DFT results

hybrid DFT (HSE06) gives Nb6GeSb [P-4m2, no. 115] (2 + 2 superlattice) a formation energy from the elements of -0.4 eV/atom. r2SCAN-L gives NaAgCdSe2 [P3m1, no. 156] a formation energy from the elements of -0.7 eV/atom. LAK predicts that TiZrSSe3 [Pm, no. 6] (remark: doubtful: it includes the strain energy of another functional's geometry) has a formation energy from the elements of -1.4 eV/atom. DFT (LDA) predicts that Ta5V5Cu2 [Pmmm, no. 47] (1 + 1 superlattice) (remark: doubtful: it includes the strain energy of another functional's geometry) has a formation energy from the elements of 0.1 eV/atom. DFT (r2SCAN) gives Au2In2Bi [P-3m1, no. 164] a formation energy from the elements of -0.1 eV/atom. DFT (r2SCAN) predicts that Ba2Co3Rh3Pb4 [P6/mmm, no. 191] (2 + 2 superlattice) (remark: doubtful: it includes the strain energy of another functional's geometry) has a formation energy from the elements of 0.0 eV/atom. DFT-PBEsol gives CaTiSb2 [R-3m, no. 166] a formation energy from the elements of -0.7 eV/atom. PET-OMat-S (machine-learned potential) predicts that Ce2NiZn3 [Pmm2, no. 25] has a formation energy from the elements of -0.3 eV/atom. DFT-PBEsol gives NbFe2Pt [P4/mmm, no. 123] a formation energy from the elements of -0.3 eV/atom. BLYP predicts that MoIr2Ga [P4/mmm, no. 123] (remark: doubtful: it includes the strain energy of another functional's geometry) has a formation energy from the elements of -0.2 eV/atom. N12 gives HfZrCS [P-6m2] a formation energy from the elements of -1.4 eV/atom. hybrid DFT (HSE06) predicts that HfTiO [P2/m, no. 10] (1 + 1 superlattice) (remark: doubtful: it includes the strain energy of another functional's geometry) has a formation energy from the elements of -1.8 eV/atom. hybrid DFT (HSE06) gives Sr2Ag2PBi [P3m1, no. 156] (remark: doubtful: it includes the strain energy of another functional's geometry) a formation energy from the elements of -0.7 eV/atom. DFT-PBEsol predicts that Ti3Pb [Pm-3n, no. 223] has a formation energy from the elements of -0.1 eV/atom. vdW-DF3-opt2 predicts that Pd4AgAuSn2 [P4/mmm, no. 123] (1 + 1 superlattice) has a formation energy from the elements of -0.4 eV/atom. rSCAN predicts that AgHgAlGaO4 [P-6m2, no. 187] (2 + 2 superlattice) (remark: doubtful: it includes the strain energy of another functional's geometry) has a formation energy from the elements of -1.8 eV/atom.